With r2SCAN+U, we obtain for CaTi2O4 (Pmmn) an E_form of -3.2 eV atom⁻¹.
With r²SCAN, we obtain for ZrMoO4 (P-1) an E_form of -2.8 eV atom⁻¹.
Calculations on ZnAu3GaSe4 (Pm) with r2SCAN+rVV10 yield an E_form of -0.3 eV atom⁻¹.
Calculations on Ni2GaAlS5 (R3m) with r2SCAN+rVV10 yield an E_form of -0.8 eV atom⁻¹.